Crystal  Space group  Case  Functional  Remark  Result
Ti2PdNi  Pm  -  PBEsol  -  density of states within about 0.2 eV of the Fermi level 1.066 states/eV per atom; mean Fermi velocity 2.625 10⁵ m/s
Pd4Co3Fe2  C2/m  -  HISS  -  density of states within about 0.2 eV of the Fermi level 0.292 states/eV per atom; spin polarisation near the Fermi level -42.40 %; largest spin moment on one atom 3.451 μB
Rh4ZrHf  F-43m  -  r2SCAN  -  density of states within about 0.2 eV of the Fermi level 0.991 states/eV per atom
MgSc2Ir  P4/mmm  +1% biaxial strain in the (110) plane, other dimensions held  MS2  -  density of states within about 0.2 eV of the Fermi level 0.576 states/eV per atom; mean Fermi velocity 4.094 10⁵ m/s
In4CuAu2  R-3m  fixed Au2CuSn4 cell  r²SCAN+rVV10  -  density of states within about 0.2 eV of the Fermi level 0.375 states/eV per atom
W2NiAl3  R-3m  -  LDA  -  density of states within about 0.2 eV of the Fermi level 0.426 states/eV per atom
AlPt5Nb2  Pmmm  -  WC  -  density of states within about 0.2 eV of the Fermi level 1.033 states/eV per atom
Ta4Ir3  P6/mmm  on the lattice of Ta4Co3  v2-sregTM  -  density of states within about 0.2 eV of the Fermi level 0.725 states/eV per atom
NiZrGe4  P4/mmm  biaxially strained by +1% in the (001) plane  r2SCAN  -  density of states within about 0.2 eV of the Fermi level 0.426 states/eV per atom; energy relative to the unstrained cell 1.447 meV/atom; mean in-plane stress, positive in tension 1.425 GPa
NiVNb2  Ama2  uniaxial [010] strain of +1.6%  r²SCAN+SOC  -  density of states within about 0.2 eV of the Fermi level 1.289 states/eV per atom
cobalt digermanide  C2/m  biaxially strained by +3% in the (001) plane  LDA  -  density of states within about 0.2 eV of the Fermi level 0.578 states/eV per atom
Ta3Hf2Sb4  Cm  -  MS2  -  density of states within about 0.2 eV of the Fermi level 0.582 states/eV per atom
LaAu2Cu2  I4/mmm  -  GAM  doubtful: it relaxed to a cell whose proportions differ from the given one's by over 8%  density of states within about 0.2 eV of the Fermi level 0.590 states/eV per atom
HgCoRhTa  I-4m2  -  r2SCAN  -  density of states within about 0.2 eV of the Fermi level 0.439 states/eV per atom; mean Fermi velocity 4.940 10⁵ m/s
SnAlCa6O2  Fm-3m  -  MGGAC  -  density of states within about 0.2 eV of the Fermi level 0.554 states/eV per atom
Pt5Cr  P4/mmm  -  r2SCAN  -  density of states within about 0.2 eV of the Fermi level 1.174 states/eV per atom; spin polarisation near the Fermi level 36.69 %; largest spin moment on one atom 3.000 μB
Cu3Pt2Ni  Pmmm  -  LDA (VWN)  -  density of states within about 0.2 eV of the Fermi level 0.905 states/eV per atom; spin polarisation near the Fermi level -25.77 %; largest spin moment on one atom 0.516 μB
Nb4GaC2P  P-6m2  at 4.5 GPa  rSCAN  -  density of states within about 0.2 eV of the Fermi level 0.354 states/eV per atom
Co4MoNb5  P4/mmm  fixed Nb5MoRu4 cell  PBEsol  doubtful: the cell isn't fully relaxed  density of states within about 0.2 eV of the Fermi level 1.188 states/eV per atom; spin polarisation near the Fermi level -12.47 %; largest spin moment on one atom 1.554 μB
SnCdS2  Amm2  -  rev-vdW-DF2  -  density of states within about 0.2 eV of the Fermi level 0.166 states/eV per atom; mean Fermi velocity 3.806 10⁵ m/s
Al4CuAg2Ir  P3m1  biaxially strained by +1.5% in the (0001) plane  vdW-DF-cx  -  density of states within about 0.2 eV of the Fermi level 0.239 states/eV per atom
NiPt2  Cmcm  -  PBEsol  -  density of states within about 0.2 eV of the Fermi level 1.483 states/eV per atom; spin polarisation near the Fermi level -45.20 %; shear modulus (Hill average) 96.16 GPa; Young's modulus (Hill average) 257.0 GPa; largest spin moment on one atom 0.757 μB; Poisson's ratio (Hill average) 0.337
TaCaO2  C2/m  -  r2SCAN  -  density of states within about 0.2 eV of the Fermi level 0.235 states/eV per atom; mean Fermi velocity 6.683 10⁵ m/s
Sr2RuPd3Ga4  P-4m2  -  LDA  -  density of states within about 0.2 eV of the Fermi level 0.453 states/eV per atom